Simulation summary

[HISS] Hf_In point defect close to the interface of amorphous HfO2 on amorphous In3GaZn2O8, within a-In3GaZn2O8, 3.1 Å beyond interface 1, first shell of 5 O (remark: one site in one model; shallow levels aren't counted): q for E_VBM ≤ E_F ≤ E_CBM in a-In3GaZn2O8 = 1 e